Within DFT (PBEsol), TiHfSrBaO6 in P4/nmm (ε_biax = -2.25% in the (001) plane) is found to have a lattice parameter a of 5.601 angstrom, a lattice parameter c of 8.139 angstrom, a calculated density of 7.117 g/cc, an average nearest-neighbor distance of 2.133 angstrom, a smallest first-neighbour distance of barium of 2.801 angstrom and a longest Ba–neighbour distance in the first coordination sphere of 2.878 angstrom. Zn2SeTe in P3m1 was studied in DFT (PBE), where its B0 equals 48 GPa. Within DFT (PBE), MgCu2SnSe4 in C2/m is found to have a calculated band-gap energy of 0.0 eV. MoReO6 in P4212 was studied in MACE-MPA-0 (machine-learned potential) (remark: without LO-TO splitting), where its highest optical phonon frequency at Γ equals 977 cm-1. Al5Cu2NiCo2 in P4mm (ε_biax = +0.75% in the (001) plane) was studied in DFT (PBEsol), where its D(E) averaged from about 0.2 eV below to about 0.2 eV above EF equals 0.371 states/eV per atom, its near-EF spin polarization equals 11.31 %, its largest local spin magnetic moment μ_spin equals 0.444 μB, its strain energy Es equals 0.883 meV per atom and its half-trace of the in-plane stress tensor (compression negative) equals 1.544 GPa. δ′-LiAl3 in Pm-3m was studied in DFT (r2SCAN) (remark: without LO-TO splitting), where its highest optical phonon frequency at Γ equals 373 cm-1. zirconium titanate (ZrTiO4) in Cmmm (ε_biax = +1.6% in the (100) plane) was studied in DFT (LDA), where its mean atomic volume equals 12 Å³/atom. Within rev-vdW-DF2, FeCuI4 in Cm (ε_biax = -3% in the (001) plane) is found to have a magnetization M of 0.6 μB per atom. Within r²SCAN+D3(BJ), Bi2Se2ICl in Pmn21 (on the lattice of Bi2S2ICl) is found to have an average nearest-neighbor distance of 2.835 angstrom and a mean bond length between the Se site and its 3 nearest neighbours of 2.790 angstrom. Within DFT (PBEsol), AgCuAl in P3m1 (+2.25% shear strain between [1-100] and [11-20]) is found to have an average electron speed at the Fermi level of 9.333 10⁵ m/s, a strain energy Es of 0.946 meV per atom and a tangential stress of 0.936 GPa. Within DFT (PBEsol), BaSnO2S in P4/mmm (at 6 GPa) is found to have a lattice parameter a of 4.174 angstrom, a lattice parameter c of 4.849 angstrom, a calculated density of 6.292 g/cc, an average nearest-neighbor distance of 2.327 angstrom, a smallest first-neighbour distance of tin of 2.087 angstrom and a longest Sn–neighbour distance in the first coordination sphere of 2.087 angstrom. SnTiBa2O6 in P4/mmm (ε_biax = -2% in the (110) plane) was studied in DFT (PBE), where its lattice parameter a equals 4.103 angstrom, its lattice parameter c equals 8.033 angstrom, its calculated density equals 6.599 g/cc, its average nearest-neighbor distance equals 2.172 angstrom, its smallest first-neighbour distance of titanium equals 1.934 angstrom and its longest Ti–neighbour distance in the first coordination sphere equals 2.052 angstrom. Within PET-MAD-S 1.6+D3(BJ) (machine-learned potential), Ge3SiO8 in C2 (ε_biax = +1.6% in the (010) plane) is found to have a strain energy Es of 0.997 meV per atom and a half-trace of the in-plane stress tensor (compression negative) of 0.716 GPa. Within MACE-MPA-0 (machine-learned potential), TiZr2HfSi4 in Pm is found to have a B0 of 156 GPa. Within DFT (PBEsol), HfTi2CN2 in I4mm is found to have an enthalpy of formation of -1.6 eV/atom. ZnCd3Se4 in Pm (at 4 GPa) was studied in DFT (PBEsol), where its mean atomic volume equals 25 Å³/atom.